Simulation summary

HSE06-D3(BJ)//r2SCAN+rVV10 with a ωB97M-V cluster correction predicts that the etch step (*O)SiF3 + HCl(g) + NH3(g) → *OH + NH3(g) + SiClF3(g) (HCl breaking the last Si-O back bond, with NH3 as the proton's relay; once the site has reacted with 2 HF) on a-SiO2 with 4.1 surface OH sites per nm² (at the Si that starts bonded to F at 1.56, F at 1.57, F at 1.57 and O at 1.60 Å, whose 1.60 Å bond breaks, 1.45 nm² cell) (remark: r2SCAN+rVV10 missed its lab check on barriers; a barrierless path may exist; a higher saddle may lie on the way; a proton is already shared or passed in the adsorbed state; one patch of a glass that a learned potential made; one site of one small amorphous model; the saddle covers only a later part of the step; the surface is metastable, as it has a lower form) has an intrinsic activation barrier (referenced to the adsorbed reactants) of 1.29 eV and an effective barrier (largest energy rise from an earlier to a later state along the pathway, including desorption) of 1.99 eV.